{"compound": "TiZrGe", "space_group": "Ima2, #46", "system": "at the lattice parameters of TiNbGe", "method": "rev-vdW-DF2", "D(E) averaged from about 0.2 eV below to about 0.2 eV above EF [states/eV per atom]": 0.543}
{"compound": "YNbO₄", "space_group": "I4₁/amd, #141", "system": "[100], [001] shear strain component = +3%", "method": "DFT (PBEsol)", "total energy per atom referenced to zero strain [meV/atom]": 1.226, "tangential stress [GPa]": 0.905}